Computed values

Crystal	Symmetry	System	Functional	Result
PbSnSe2	P4/mmm	+1.6% biaxial strain in the (001) plane	BEEF-vdW	E(ε) − E(0) 5.162 meV per atom; mean biaxial stress (tension positive) 1.681 GPa
TiPdGe	F-43m, No. 216	biaxially strained by -1.5% in the (110) plane	r²SCAN	E(ε) − E(0) 6.698 meV per atom; mean biaxial stress (tension positive) -4.067 GPa
MgSn<sub>4</sub>Se<sub>5</sub>	R-3m, No. 166	biaxially strained by +1% in the (0001) plane	PET-OMat-S (machine-learned potential)	E(ε) − E(0) 0.945 meV per atom; mean biaxial stress (tension positive) 0.570 GPa
Ag<sub>2</sub>SiSe<sub>3</sub>	P2<sub>1</sub>/c, No. 14	-3.6% [010] uniaxial strain	PBEsol	E(ε) − E(0) 4.099 meV per atom; uniaxial tensile stress (negative in compression) -1.574 GPa
Zn<sub>2</sub>Mg<sub>2</sub>SeTe<sub>3</sub>	R3m, No. 160	uniaxial [11-20] strain of +2%, laterally clamped	AM05	E(ε) − E(0) 2.927 meV per atom; uniaxial tensile stress (negative in compression) 1.464 GPa
CaZn3SeTe3	R3m	+0.8% biaxial strain in the (0001) plane	PBEsol	E(ε) − E(0) 0.952 meV per atom; mean biaxial stress (tension positive) 0.639 GPa
MoPt2-type VPt<sub>2</sub>	-	biaxially strained by -1.5% in the (010) plane	PET-OMAD-S (machine-learned potential)	E(ε) − E(0) 6.561 meV per atom; mean biaxial stress (tension positive) -5.087 GPa
InAl<sub>3</sub>N<sub>4</sub>	P3m1, No. 156	uniaxial [0001] strain of +3%, laterally clamped	PET-MAD-S 1.6 (machine-learned potential)	E(ε) − E(0) 11.59 meV per atom; uniaxial tensile stress (negative in compression) 10.47 GPa
tetragonal PTO	P4mm, No. 99	+0.75% [110] uniaxial strain	WC	E(ε) − E(0) 0.409 meV per atom; uniaxial tensile stress (negative in compression) 1.490 GPa
MgCO<sub>3</sub> (magnesium carbonate)	P321, No. 150	-1% [0001] uniaxial strain	PET-MAD-S 1.6 (machine-learned potential)	E(ε) − E(0) 0.446 meV per atom; uniaxial tensile stress (negative in compression) -1.522 GPa
PbSi<sub>3</sub>CGe<sub>3</sub>	Pmm2, No. 25	biaxially strained by +2.4% in the (100) plane	HSE06	E(ε) − E(0) 14.18 meV per atom; mean biaxial stress (tension positive) 4.492 GPa
Ti<sub>6</sub>PdPt	Pm-3, No. 200	biaxially strained by +2.25% in the (110) plane	EAM (force field)	E(ε) − E(0) 6.615 meV per atom; mean biaxial stress (tension positive) 2.661 GPa
MgPb3SnS5	R3m	-3.6% uniaxial strain along [0001]	r2SCAN+SOC	E(ε) − E(0) 6.429 meV per atom; uniaxial tensile stress (negative in compression) -2.257 GPa
AlBAs<sub>2</sub>	P-4m2, No. 115	biaxially strained by +1.5% in the (001) plane	PBEsol+D3(BJ)	E(ε) − E(0) 4.166 meV per atom; mean biaxial stress (tension positive) 2.518 GPa
Y<sub>2</sub>O<sub>2</sub>BrI	P4mm, No. 99	strained +6.75% in shear between [110] and [001]	LDA	E(ε) − E(0) 4.956 meV per atom; shear stress 1.168 GPa
Hg<sub>4</sub>ZnSe<sub>2</sub>Te<sub>3</sub>	R3m, No. 160	biaxially strained by -1% in the (11-20) plane	PET-OMat-S+D3(BJ) (machine-learned potential)	E(ε) − E(0) 1.334 meV per atom; mean biaxial stress (tension positive) -0.683 GPa